Crystal, Case, Functional, Remark, Result
gas-phase reaction CH3C(CH2)NCH2 → CH2CCH2 + CH2NH, -, RPBE//PBE0-D3(BJ), not checked against measurements, reaction enthalpy at 298 K 113.0 kJ/mol
gas-phase reaction HfCpCl3 + cyclo[CH2SiH2CH2SiH2] → Hf(CH2SiH2CH2SiH2Cl)CpCl2, second reactant: a molecular model of a carbosilane ring of two Si; surface modeled: a low-k organosilicate, ωB97M-V//ωB97X-D3(BJ), "another of the model's groups binds in the highest saddle, which may lie too low", Eckart tunneling factor at the highest transition state (100 °C) 1; Eckart tunneling factor at the highest transition state (200 °C) 1; Eckart tunneling factor at the highest transition state (300 °C) 1; Eckart tunneling factor at the highest transition state (400 °C) 1